DFT results

initially bare TiN(100), then modified (N replaced by 2 O: 5.6 per nm²), recoil ejection of Ti from the surface, kick along the outward normal to the Ti atom, which has 1 Ti-N and 4 Ti-O bonds to the surface and is outermost, 0.71 nm² cell at 0 K, one trajectory after a recoil of 14.67 eV by r2SCAN molecular dynamics → force pulling the Ti back (at 7.14 fs) 3.46 eV/Å, force pulling the Ti back (at 14.86 fs) 6.84 eV/Å, force pulling the Ti back (at 22.29 fs) 6.48 eV/Å, force pulling the Ti back (at 33.24 fs) 3.46 eV/Å, force pulling the Ti back (at 46.69 fs) 2.35 eV/Å, force pulling the Ti back (at 59.98 fs) 1.80 eV/Å